Computed values

* In3Al2As2Sb3 in R3m, -2% biaxial strain in the (0001) plane: PBE strain energy per atom 7.789 meV atom⁻¹, average in-plane normal stress (+ tensile, − compressive) -2.055 GPa
* rhombohedral LuSc3Ga2Al2O12 in No. 146, +2.4% uniaxial strain along [0001], other dimensions held: r2SCANh (remark: doubtful: it includes the strain energy of another functional's geometry) strain energy per atom 14.76 meV atom⁻¹
* ordered GeS0.5Se0.5, freestanding sheet, +2.4% biaxial strain in its plane: revPBE (remark: doubtful: it relaxed to a cell whose proportions differ from the given one's by over 8%) strain energy per atom 4.690 meV atom⁻¹, avg. in-plane σ_2D (tension > 0) 0.709 N/m
* CoNi3O4 in Cmmm, +2% uniaxial strain along [001]: rigid-ion Morse (force field) strain energy per atom 3.078 meV atom⁻¹, uniaxial stress (tension positive) 5.245 GPa
* orthorhombic SiSe2, -1.5% biaxial strain in the (001) plane: CHGNet 0.3.0+D3(BJ) (machine-learned potential) strain energy per atom 0.942 meV atom⁻¹, average in-plane normal stress (+ tensile, − compressive) -0.419 GPa
* rhombohedral ordered Sc0.4In0.4Ga0.2N in No. 160, +0.5% biaxial strain in the (0001) plane: MACE-MPA-0 (machine-learned potential) strain energy per atom 0.731 meV atom⁻¹, average in-plane normal stress (+ tensile, − compressive) 1.972 GPa
* orthorhombic WCrGe2Si2 in No. 38, +1% biaxial strain in the (001) plane: SevenNet-0 (machine-learned potential) strain energy per atom 2.151 meV atom⁻¹, average in-plane normal stress (+ tensile, − compressive) 2.486 GPa
* monoclinic ZrO2, -0.75% biaxial strain in the (001) plane: rigid-ion Morse (force field) strain energy per atom 2.253 meV atom⁻¹, average in-plane normal stress (+ tensile, − compressive) -4.066 GPa
* tetragonal ordered InP0.2As0.8 in No. 119, +4.5% biaxial strain in the (001) plane, other dimensions held: PET-OMat-S+D3(BJ) (machine-learned potential) strain energy per atom 38.89 meV atom⁻¹, average in-plane normal stress (+ tensile, − compressive) 4.447 GPa
* cubic ordered InP0.5As0.5 in No. 216, -2.4% biaxial strain in the (001) plane: PBEsol strain energy per atom 8.824 meV atom⁻¹, average in-plane normal stress (+ tensile, − compressive) -2.126 GPa
* Bi2RuFeO6 in R3, -2% biaxial strain in the (0001) plane: PET-OMat-S (machine-learned potential) strain energy per atom 7.183 meV atom⁻¹, average in-plane normal stress (+ tensile, − compressive) -4.325 GPa
* monoclinic ordered Sn1.5Ge0.5SiN4 in No. 6, -2% uniaxial strain along [001]: PBE strain energy per atom 2.414 meV atom⁻¹, uniaxial stress (tension positive) -2.648 GPa
* orthorhombic Cu6AlSn in No. 25, -1.5% uniaxial strain along [001]: SevenNet-0 (machine-learned potential) strain energy per atom 0.529 meV atom⁻¹, uniaxial stress (tension positive) -0.819 GPa
* trigonal ordered In0.75Ga0.25Se in No. 156, +2% biaxial strain in the (0001) plane: PET-OMAD-S+D3(BJ) (machine-learned potential) strain energy per atom 5.458 meV atom⁻¹, average in-plane normal stress (+ tensile, − compressive) 1.600 GPa
* HfZrTi2NbN5 in Imm2, -1% uniaxial strain along [010]: PET-OMAD-S (machine-learned potential) strain energy per atom 1.779 meV atom⁻¹, uniaxial stress (tension positive) -5.598 GPa
* beta-WB, -1.5% uniaxial strain along [001]: MACE-MPA-0 (machine-learned potential) strain energy per atom 3.515 meV atom⁻¹, uniaxial stress (tension positive) -7.237 GPa
* trigonal Al3NPSb in No. 156, +3% uniaxial strain along [11-20]: MACE-MPA-0 (machine-learned potential) strain energy per atom 2.715 meV atom⁻¹, uniaxial stress (tension positive) 1.533 GPa
* orthorhombic ordered Sn0.5Si0.5O2 in No. 65, +1.5% biaxial strain in the (010) plane: rigid-ion Morse (force field) strain energy per atom 9.367 meV atom⁻¹, average in-plane normal stress (+ tensile, − compressive) 9.615 GPa
* Na3As-type Li3P, +3% biaxial strain in the (0001) plane: CHGNet 0.3.0 (machine-learned potential) strain energy per atom 7.385 meV atom⁻¹, average in-plane normal stress (+ tensile, − compressive) 2.642 GPa
* GaSe, freestanding sheet, -1% uniaxial strain along a shortest lattice vector: PBE strain energy per atom 0.762 meV atom⁻¹, uniaxial stress as force per unit width (positive for tension) -0.686 N/m
* rhombohedral MoSTe in No. 160, +2.4% biaxial strain in the (0001) plane: PET-OMat-S+D3(BJ) (machine-learned potential) strain energy per atom 15.96 meV atom⁻¹, average in-plane normal stress (+ tensile, − compressive) 5.112 GPa
* orthorhombic InBAsP in No. 31, -2.4% biaxial strain in the (001) plane, other dimensions held: PBEsol strain energy per atom 15.03 meV atom⁻¹, average in-plane normal stress (+ tensile, − compressive) -5.566 GPa
* rhombohedral ordered Ga0.5Al0.5N in No. 160, +1.5% uniaxial strain along [11-20], other dimensions held: SevenNet-0+D3(BJ) (machine-learned potential) strain energy per atom 2.618 meV atom⁻¹, uniaxial stress (tension positive) 5.146 GPa
* trigonal Al3As2Sb in No. 156, +3% shear strain between [11-20] and [1-100]: PET-MAD-S 1.6 (machine-learned potential) strain energy per atom 2.429 meV atom⁻¹, tangential stress 1.069 GPa
* NaBiH6 in R-3, +0.75% biaxial strain in the (0001) plane: MACE-MPA-0 (machine-learned potential) strain energy per atom 0.080 meV atom⁻¹, average in-plane normal stress (+ tensile, − compressive) 0.120 GPa
* trigonal In2AlSb3 in No. 156, +2% uniaxial strain along [11-20], other dimensions held: LDA strain energy per atom 2.726 meV atom⁻¹, uniaxial stress (tension positive) 1.664 GPa
* trigonal ordered In0.5Ga0.5Sb in No. 156, +3% shear strain between [11-20] and [1-100]: HSE06 (remark: doubtful: it includes the strain energy of another functional's geometry) strain energy per atom 2.115 meV atom⁻¹
* orthorhombic ordered Al0.75Ga0.25Sb0.5As0.5 in No. 35, +3.6% biaxial strain in the (001) plane, other dimensions held: LDA strain energy per atom 27.32 meV atom⁻¹, average in-plane normal stress (+ tensile, − compressive) 4.468 GPa
* monoclinic ordered TiGe0.25Si1.75 in No. 5, +1% uniaxial strain along [001]: PBEsol strain energy per atom 1.184 meV atom⁻¹, uniaxial stress (tension positive) 2.861 GPa
* monoclinic ordered Ta0.2Nb0.8N in No. 8, +3% biaxial strain in the (001) plane, other dimensions held: PET-MAD-S 1.6 (machine-learned potential) strain energy per atom 40.47 meV atom⁻¹, average in-plane normal stress (+ tensile, − compressive) 19.23 GPa
* orthorhombic ordered Zr0.75Hf0.25O2 in No. 38, +0.75% biaxial strain in the (001) plane: MACE-MPA-0+D3(BJ) (machine-learned potential) strain energy per atom 2.143 meV atom⁻¹, average in-plane normal stress (+ tensile, − compressive) 3.958 GPa
* tetragonal YTiGe in No. 129, +2.4% biaxial strain in the (001) plane: MACE-MPA-0 (machine-learned potential) strain energy per atom 12.53 meV atom⁻¹, average in-plane normal stress (+ tensile, − compressive) 3.860 GPa